compound	space group	functional	cell volume per atom [Å³ per atom]
TiMo2N4	Pnnm, orthorhombic	r²SCAN	10
BeAs2O6	P-31m	HSE06	9